Simulation summary

Q: What does rev-vdW-DF2//r²SCAN+rVV10 give for the etch step (*N)2(*NH)Si(OH) + H2O(g) → (*N)2Si(OH)2···*NH2 (H2O adding across the Si-N back bond (to *NH)) on β-Si$_3$N$_4$(0001) surface with 6.0 OH groups and 6.0 NH groups per nm² (in-plane cell area of 1.50 nm²) (remark: r2SCAN+rVV10 missed its lab check on barriers; the surface is metastable, as it has a lower form)?
A: The activation energy from the adsorbed state is 1.94 eV, the ΔE$_{TS}$ vs. isolated reactants is 1.36 eV and the backward barrier is 0.45 eV.

Task: estimate the r²SCAN+rVV10 result for the reaction SiH2Cl2(g) → SiHCl2* + H* (dissociative adsorption) at the two atoms of the upper terrace's last dimer (bare Si and bare Si) on bare Si(001)-(2×1) surface with rebonded SB steps (surface supercell of 4.73 nm²) (remark: this method missed its lab check on barriers; the steps were kept buckled, though a level form with spins is lower in some methods).
Answer: activation energy from the adsorbed state 0.36 eV, energy of the transition state above the separated reactants -0.14 eV, reverse activation barrier E$_a$(rev) 2.08 eV and overall activation energy, largest rise from any state to a later one 0.36 eV

Task: estimate the r²SCAN+rVV10 result for the reaction SiHCl3 → SiHCl2* + Cl* (opening one of the surface's Si-O bonds) on dried a-SiO$_2$ with strained, exposed Si sites and 1.4 free OH/nm² (supercell area of 1.45 nm²) (remark: this method missed its lab check on barriers; one patch of a glass that a learned potential made; the slab has a lower form).
Answer: activation barrier from the adsorbed state 0.34 eV and saddle-point energy relative to the isolated reactants -0.23 eV

Q: What does RPBE//r²SCAN+rVV10 give for the reaction SiH2Cl* → SiHCl* + H* (decomposition of an adsorbed fragment; the group's H moves to a surface Si atom that is three or more bonds from its site, and its Si atom bonds to a surface Si atom that is two bonds from its site) at the two atoms of one dimer (Ge-SiH2Cl and Ge-Cl) on Si(001)-(2×1), bare except at the reaction site (surface supercell of 2.36 nm²) (remark: r2SCAN+rVV10 missed its lab check on barriers; a lower path may exist; other bonds change too)?
A: The ΔE‡ is 1.65 eV and the reverse activation barrier E$_a$(rev) is 2.33 eV.